* sodium cadmium chloride Na2CdCl4 [Cmmm, No. 65]: r²SCAN+rVV10 D_calc 2.94 g/cc, cohesion energy 3.10 eV atom⁻¹
* thallium copper hafnium selenide TlCuHfSe3 [Cmcm, No. 63]: GGA-PBE ΔH_f -0.9 eV atom⁻¹
* silver copper iodide AgCuI2 [P-42m, No. 111]: HSE computed energy gap 2.6 eV
* lead copper fluoride Pb2CuF6 [P21/c, No. 14]: r²SCAN+rVV10 cell volume per atom 14 A^3/atom
* NaLiBe2As2 [P4/nmm]: r²SCAN cell volume per atom 16 A^3/atom
* Ba3SbI3 [Pm-3m, No. 221]: r²SCAN+rVV10 net magnetization 0.0 μB/atom
* copper vanadium oxide CuVO3 [Pnma, No. 62]: r²SCAN+rVV10 ΔH_f -1.9 eV atom⁻¹
* BiCoTe [P213]: r²SCAN cell volume per atom 22 A^3/atom
* alpha-LaB3O6: GGA-PBE net magnetization 0.0 μB/atom
* magnesium iron oxide MgFeO2 [C2/m, No. 12]: r²SCAN+U D_calc 4.72 g/cc
* gallium hafnium sulfide Ga2HfS4 [P63/mmc, No. 194]: HSE computed energy gap 1.3 eV
* LaIrC [P42/mmc]: r²SCAN cell volume per atom 19 A^3/atom
* BiFeO3 [P4mm]: r²SCAN+rVV10 site magnetic moment (max.) 3.60 μB, saturation magnetic polarisation J_s 0.00 T, lowest energy among non-FM spin configurations, referenced to FM -202 meV per magnetic atom [lab value: BiFeO3 (R3c): ordered moment 3.75 μB (for Fe), saturation magnetisation 0.01488 T (film, 298 K, weak ferromagnetism, maximum field 2387 kA/m)]
* Cs2CuScBr6 [Fm-3m]: r²SCAN net magnetization 0.0 μB/atom
* N3S3Cl3 [P21/m]: r²SCAN+rVV10 net magnetization 0.0 μB/atom
* cubic Rb3Bi: HSE computed energy gap 0.6 eV
* NbI2Cl2 [Immm, No. 71]: HSE computed E_g^dir 1.86 eV
* lithium magnesium vanadium fluoride LiMgVF7 [C2, No. 5]: r²SCAN+U D_calc 3.24 g/cc, energy above the lowest-energy combination of other phases 25 meV/atom
* Li6NBr3 [Fm-3m]: HSE computed energy gap 3.4 eV
* FeF3 [Fd-3m]: PBE+U ΔH_f -2.6 eV atom⁻¹ [lab value: FeF3 (R-3c): formation enthalpy -1042.3 kJ/mol (298 K)]
* gadolinium palladium germanide GdPd2Ge2 [I4/mmm, No. 139]: r²SCAN site magnetic moment (max.) 7.13 μB, saturation magnetic polarisation J_s 0.00 T, magnitude of the spin polarisation of the Fermi-level density of states 0.0 %, lowest energy among non-FM spin configurations, referenced to FM -9 meV per magnetic atom
* Ti-Ru-Be compound TiRuBe [Pnma, No. 62], no spin: r²SCAN cell volume per atom 13 A^3/atom
* ordered Mg0.75Zn0.25S [I-42m, No. 121]: r²SCANh computed energy gap 4.3 eV
* Zr-Ni-Ga compound Zr3Ni8Ga5 [Pm-3m, No. 221]: GGA-PBE cell volume per atom 14 A^3/atom
* BaAtI [P4/nmm, No. 129]: r²SCAN+rVV10 ΔH_f -1.9 eV atom⁻¹
* MgS4 [C2]: a fit to the RPA's screening (on r²SCAN's bands) reciprocal screening length 1.23 Å⁻¹
* Na2HgGeSe4 [I-4]: r²SCAN+rVV10 net magnetization 0.0 μB/atom
* magnesium tantalum silicide MgTa2Si2 [P4/mbm, No. 127]: r²SCAN ΔH_f -0.3 eV atom⁻¹
* calcium hafnium oxide CaHfO3 [Cmcm, No. 63]: r²SCAN+rVV10 ΔH_f -3.6 eV atom⁻¹ [lab value: CaHfO3 (Pnma): formation enthalpy -433 kcal/mol, or -3.755 eV/atom (298 K)]
* potassium europium palladium oxide KEuPdO3 [C2/m, No. 12]: the free ion's multiplets free-ion μ_eff of the f ion at 300 K 3.1 μB
* Eu2SiSe4 [I-42d]: r²SCAN+rVV10 cell volume per atom 31 A^3/atom
* K2CdPb [Cmcm]: r²SCAN net magnetization 0.0 μB/atom